{"formula": "monoclinic ordered Na0.5Li0.5In0.5Ga0.5S2", "sg": "No. 5", "xc": "PBEsol", "enthalpy of formation [eV per atom]": -0.89}
{"formula": "cyclohexasulfur (S)", "case": "(11-20) biaxial strain, ε = -0.75%", "xc": "LDA", "theoretical minimum direct band gap [eV]": 2.231}
{"formula": "orthorhombic LaCoRhPt3", "sg": "No. 74", "xc": "r²SCAN", "remark": "not the ground state", "density of states within about 0.4 eV of the Fermi energy [states/eV per atom]": 0.760, "electron spin polarization in an energy window around EF [%]": -19.32}
{"formula": "pyrochlore Bi2Sn2O7", "sg": "Fd-3m", "case": "+1% biaxial strain in the (110) plane", "xc": "HSE06", "theoretical electronic band gap [eV]": 3.84, "measured": "unstrained Bi2Sn2O7 (phase not stated): optical gap 2.79 eV (powder, direct-transition Tauc plot, UV-vis diffuse reflectance)"}
{"formula": "α-MoB", "case": "+3% [001] uniaxial strain", "xc": "PET-OMat-S (machine-learned potential)", "strain energy [meV/atom]": 9.599, "uniaxial stress (tension positive) [GPa]": 9.390}
{"formula": "Zr5Cu3", "sg": "P4/mmm", "case": "+1.5% biaxial strain in the (001) plane", "xc": "EAM (force field)", "strain energy [meV/atom]": 3.446, "average in-plane stress (tensile positive) [GPa]": 1.850}
{"formula": "hexagonal TiPdNiAl", "sg": "No. 187", "case": "(10-10) biaxial strain, ε = -2%", "xc": "PBEsol", "strain energy [meV/atom]": 10.69, "average in-plane stress (tensile positive) [GPa]": -5.975}
{"formula": "monoclinic ordered NaSr0.5Ca0.5MgSiN3", "sg": "No. 5", "xc": "HSE06", "remark": "doubtful", "hole eff. mass (directional harmonic avg.) [m_e]": 1.463}
{"formula": "monoclinic RhNiSi3Ge", "sg": "No. 8", "xc": "PBEsol+DMFT", "long-time d-shell moment in the paramagnet (maximum over sites) [Bohr magnetons]": 0.022, "instantaneous d-shell moment (maximum over sites) [Bohr magnetons]": 1.129, "m*/m_band": 1.040}
{"formula": "monoclinic C28H22O2S4", "sg": "No. 14", "xc": "HSE06+D3(BJ)", "remark": "doubtful: the cell isn't fully relaxed", "theoretical electronic band gap [eV]": 1.81}
{"formula": "rhombohedral ordered Mg0.4Zn0.6S0.2Se0.8", "sg": "No. 160", "xc": "PET-MAD-S 1.6 (machine-learned potential)", "GH [GPa]": 24.11, "VRH-averaged elastic modulus E [GPa]": 63.27, "elastic stiffness c11 [GPa]": 94.44, "elastic stiffness c12 [GPa]": 37.98, "elastic stiffness c13 [GPa]": 33.09, "elastic stiffness c33 [GPa]": 107.4}
{"formula": "orthorhombic LuSe2", "sg": "No. 59", "case": "+3% [100] uniaxial strain", "xc": "PBEsol", "remark": "doubtful: the cells may differ in a second way, such as a distortion that only some of them made, so their differences needn't come from the stated change", "density of states within about 0.4 eV of the Fermi energy [states/eV per atom]": 0.072, "uniaxial stress (tension positive) [GPa]": 1.273}